Calculated properties

SiOCH, modeled as methylated amorphous SiO<sub>2</sub> with 2.8 Si-CH<sub>3</sub> and 1.4 OH per nm², reaction O-H* + SiH3(NiPr2) → O-SiH2(NiPr2)* + H2 (SiH3(NiPr2) = (diisopropylamino)silane), 1.45 nm² cell, gas at 10 Pa / transition-state theory on HSE06-D3(BJ)//r²SCAN+rVV10 (remark: r2SCAN+rVV10 missed its lab check on sticking probabilities; one patch of a glass that a learned potential made; the slab may have a lower form; with estimated vibrations) / log10 of the rate constant of the reaction from the adsorbed state in s⁻¹ (250 °C) -2.7
amorphous Si3N4 with 4.3 NH2 and 4.3 NH per nm², reaction [C6H4N3]* + Hf(NMe2)4 → NMe2* + [C6H4N3]Hf(NMe2)3 (Hf(NMe2)4 = tetrakis(dimethylamido)hafnium) at a full inhibitor layer of benzotriazole (bound by benzotriazole + NH2* → C6H4N3* + NH3; 3.4 per nm²), less one molecule per cell,, 1.16 nm² cell, gas at 10 Pa / transition-state theory on optB88-vdW//r²SCAN+rVV10 (remark: not checked against measurements; from a constrained structure, not a true saddle; its edge-sharing tetrahedra may be unusually reactive; one patch of a glass that a learned potential made; the slab has a lower form; the top may be a constrained point on the way into the layer; with estimated vibrations) / log10 of the rate constant of the reaction from the adsorbed state in s⁻¹ (250 °C) -9.4
amorphous Al<sub>2</sub>O<sub>3</sub> surface bearing 7.2 OH groups per nm², reaction ethanedithiol → C2H5S2* + H* (by S-H scission; ethanedithiol = 1,2-ethanedithiol), 1.11 nm² cell, gas at 10 Pa / transition-state theory on ωB97M-V//r²SCAN+rVV10 (remark: r2SCAN+rVV10 missed its lab check on sticking probabilities; one patch of a glass that a learned potential made; the slab has a lower form; with estimated vibrations) / log10 of the rate constant of the reaction from the adsorbed state in s⁻¹ (250 °C) 4.1
amorphous HfO<sub>2</sub> surface bearing 6.7 OH groups per nm², reaction O-[C4H12NSi]* + Hf(MeCp)2Me(OMe) → O-Hf(MeCp)2(OMe)* + [C4H12NSi]Me (Hf(MeCp)2Me(OMe) = methoxo(methyl)bis(methylcyclopentadienyl)hafnium) at a full inhibitor layer of bis(dimethylamino)dimethylsilane (bound by SiMe2(NMe2)2 + H* → SiC4H12N* + C2H7N; 1.7 per nm²), 1.19 nm² cell, gas at 10 Pa / transition-state theory on optB88-vdW//r²SCAN+rVV10 (remark: not checked against measurements; from a constrained structure, not a true saddle; one patch of a glass that a learned potential made; other bonds change too; with estimated vibrations) / log10 of the rate constant of the reaction from the adsorbed state in s⁻¹ (250 °C) -26.6
bare Ru(0001), reaction HfCp2Cl2 → Hf(C5H5)2Cl* + Cl* (HfCp2Cl2 = dichlorobis(cyclopentadienyl)hafnium) at a full inhibitor layer of acetylacetone (enol) (bound by Hacac → C5H7O2* + ½ H2; 2.5 per nm²), 1.57 nm² cell, gas at 10 Pa / transition-state theory on rev-vdW-DF2//r²SCAN+rVV10 (remark: not checked against measurements; from a constrained structure, not a true saddle; the inhibitors move aside, over an unknown barrier; the top may be a constrained point on the way into the layer; with estimated vibrations) / log10 of the rate constant of the reaction from the adsorbed state in s⁻¹ (250 °C) 3.8